Sb4CuNiC2S4 in Cm, No. 8; r2SCAN (remark: doubtful: it includes the strain energy of another functional's geometry); mixing enthalpy with respect to P3m1 Sb2CuCS2 and P3m1 Sb2NiCS2: -2.906 meV/atom